{"compound": "stannite Cu₂CdSnSe₄", "system": "+1% biaxial strain in the (001) plane", "method": "CHGNet 0.3.0 (machine-learned potential)", "strain energy [meV per atom]": 0.156, "average of the two in-plane principal stresses (tension taken as positive) [GPa]": 0.112}
{"compound": "C", "system": "ultrathin sheet, -1.5% biaxial strain in its plane", "method": "LCBOP (force field)", "strain energy [meV per atom]": 15.81, "mean normal membrane stress (tension positive) [N/m]": -6.749}
{"compound": "HfZrTiN₃", "space_group": "#44", "system": "+1.6% uniaxial strain along [100], other dimensions held", "method": "PET-OMAD-S (machine-learned potential)", "strain energy [meV per atom]": 3.412, "uniaxial stress (tension positive) [GPa]": 6.219}
{"compound": "sinoite (Si₂N₂O)", "system": "+2.4% biaxial strain in the (001) plane, other dimensions held", "method": "PBE", "strain energy [meV per atom]": 15.15, "average of the two in-plane principal stresses (tension taken as positive) [GPa]": 8.708}
{"compound": "tetragonal perovskite PbTiO₃", "system": "+3.6% uniaxial strain along [001], other dimensions held", "method": "PBEsol", "remark": "doubtful: it relaxed to a cell whose proportions differ from the given one's by over 8%", "strain energy [meV per atom]": 1.900, "uniaxial stress (tension positive) [GPa]": 1.345}
{"compound": "Ir₂Pt₂GeSi₃", "space_group": "#6", "system": "+3% uniaxial strain along [100]", "method": "PET-OMAD-S (machine-learned potential)", "strain energy [meV per atom]": 9.719, "uniaxial stress (tension positive) [GPa]": 6.623}
{"compound": "Li2SrNb2O7", "space_group": "I4/mmm", "system": "-1.5% biaxial strain in the (001) plane", "method": "MACE-MPA-0 (machine-learned potential)", "strain energy [meV per atom]": 5.162, "average of the two in-plane principal stresses (tension taken as positive) [GPa]": -4.521}
{"compound": "NaLiV2Se4", "space_group": "P2/m", "system": "+1.5% uniaxial strain along [001]", "method": "MACE-MPA-0 (machine-learned potential)", "strain energy [meV per atom]": 0.747, "uniaxial stress (tension positive) [GPa]": 0.811}
{"compound": "IrCoAl₂", "space_group": "#123", "system": "+0.8% uniaxial strain along [100]", "method": "CHGNet 0.3.0 (machine-learned potential)", "strain energy [meV per atom]": 0.235, "uniaxial stress (tension positive) [GPa]": 0.838}
{"compound": "Y₂Sc₄AlN₇", "space_group": "#44", "system": "+1% uniaxial strain along [100]", "method": "PBE", "strain energy [meV per atom]": 1.235, "uniaxial stress (tension positive) [GPa]": 3.383}
{"compound": "ScGa₂PO₇", "space_group": "#8", "system": "+0.75% uniaxial strain along [010]", "method": "LDA", "strain energy [meV per atom]": 0.144, "uniaxial stress (tension positive) [GPa]": 0.820}
{"compound": "TiWAl₆", "space_group": "#123", "system": "-2.4% biaxial strain in the (001) plane, other dimensions held", "method": "PET-OMAD-S (machine-learned potential)", "strain energy [meV per atom]": 18.57, "average of the two in-plane principal stresses (tension taken as positive) [GPa]": -8.392}
{"compound": "corundum-type Ga₂O₃", "system": "+1.5% uniaxial strain along [1-100]", "method": "GFN1-xTB (tight binding)", "strain energy [meV per atom]": 0.729, "uniaxial stress (tension positive) [GPa]": 1.349}
{"compound": "YScInN₃", "space_group": "#156", "system": "+3.6% shear strain between [11-20] and [0001]", "method": "r2SCAN", "strain energy [meV per atom]": 4.857, "shearing stress (τ) [GPa]": 3.360}
{"compound": "Si₄GeC₃", "space_group": "#215", "system": "+1% uniaxial strain along [111]", "method": "SevenNet-l3i5 (machine-learned potential)", "strain energy [meV per atom]": 0.913, "uniaxial stress (tension positive) [GPa]": 2.289}
{"compound": "In₄Ga₃AlN₈", "space_group": "#6", "system": "+1.5% shear strain between [001] and [010]", "method": "PET-OMat-S+D3(BJ) (machine-learned potential)", "strain energy [meV per atom]": 0.637, "shearing stress (τ) [GPa]": 0.990}
{"compound": "K₄CdP₂", "space_group": "#166", "system": "+2% uniaxial strain along [0001]", "method": "LDA", "strain energy [meV per atom]": 1.697, "uniaxial stress (tension positive) [GPa]": 0.851}
{"compound": "ZrSnSe4", "space_group": "I-4", "system": "+4.5% biaxial strain in the (110) plane, other dimensions held", "method": "SevenNet-0 (machine-learned potential)", "strain energy [meV per atom]": 8.461, "average of the two in-plane principal stresses (tension taken as positive) [GPa]": 0.956}
{"compound": "ordered Ge₀.₅Si₀.₅S₂", "space_group": "#82", "system": "+2.4% uniaxial strain along [110]", "method": "MACE-MPA-0+D3(BJ) (machine-learned potential)", "strain energy [meV per atom]": 1.156, "uniaxial stress (tension positive) [GPa]": 0.659}
{"compound": "Ni₄B₃", "space_group": "#15", "system": "-1% biaxial strain in the (100) plane", "method": "CHGNet 0.3.0 (machine-learned potential)", "strain energy [meV per atom]": 0.708, "average of the two in-plane principal stresses (tension taken as positive) [GPa]": -0.955}
{"compound": "AgCuAu2Sn2", "space_group": "Immm", "system": "+1.5% uniaxial strain along [001], other dimensions held", "method": "PET-OMat-S (machine-learned potential)", "strain energy [meV per atom]": 1.611, "uniaxial stress (tension positive) [GPa]": 1.660}
{"compound": "In₂SbBi", "space_group": "#160", "system": "-0.8% biaxial strain in the (0001) plane", "method": "PET-OMAD-S (machine-learned potential)", "strain energy [meV per atom]": 1.013, "average of the two in-plane principal stresses (tension taken as positive) [GPa]": -0.576}
{"compound": "SnGeO4", "space_group": "Pmn21", "system": "+3% uniaxial strain along [100]", "method": "MACE-MPA-0+D3(BJ) (machine-learned potential)", "strain energy [meV per atom]": 8.168, "uniaxial stress (tension positive) [GPa]": 7.885}
{"compound": "La₂Ti₂O₇", "space_group": "#36", "system": "+3.6% shear strain between [010] and [100]", "method": "MACE-MPA-0 (machine-learned potential)", "strain energy [meV per atom]": 3.358, "shearing stress (τ) [GPa]": 2.317}
{"compound": "In₃GaTe₂Se₂", "space_group": "#5", "system": "-2.4% uniaxial strain along [001]", "method": "PBEsol", "strain energy [meV per atom]": 2.956, "uniaxial stress (tension positive) [GPa]": -1.394}
{"compound": "Ga2AlAs3", "space_group": "P3m1", "system": "-1.2% biaxial strain in the (0001) plane", "method": "GFN1-xTB (tight binding)", "strain energy [meV per atom]": 2.833, "average of the two in-plane principal stresses (tension taken as positive) [GPa]": -1.672}
{"compound": "ordered AlAs₀.₅Sb₀.₅", "space_group": "#160", "system": "-0.75% biaxial strain in the (0001) plane", "method": "PBE+D3(BJ)", "strain energy [meV per atom]": 1.334, "average of the two in-plane principal stresses (tension taken as positive) [GPa]": -1.022}
{"compound": "Be3ZnO3Se", "space_group": "Pm", "system": "-1.5% uniaxial strain along [100]", "method": "PBEsol", "strain energy [meV per atom]": 1.175, "uniaxial stress (tension positive) [GPa]": -2.211}
{"compound": "SnSTe", "system": "ultrathin sheet, -0.5% biaxial strain in its plane", "method": "SevenNet-0 (machine-learned potential)", "strain energy [meV per atom]": 0.109, "mean normal membrane stress (tension positive) [N/m]": -0.234}
{"compound": "6H-ZnS", "space_group": "#186", "system": "-1.5% uniaxial strain along [0001]", "method": "PET-OMAD-S (machine-learned potential)", "strain energy [meV per atom]": 1.660, "uniaxial stress (tension positive) [GPa]": -1.827}
{"compound": "GdZnPO", "space_group": "#166", "system": "+1% uniaxial strain along [1-100]", "method": "MACE-MPA-0 (machine-learned potential)", "strain energy [meV per atom]": 0.730, "uniaxial stress (tension positive) [GPa]": 1.365}
{"compound": "WS₂", "space_group": "#194", "system": "+2.4% biaxial strain in the (0001) plane", "method": "r²SCAN+D3(BJ)-ATM", "strain energy [meV per atom]": 19.30, "average of the two in-plane principal stresses (tension taken as positive) [GPa]": 6.823}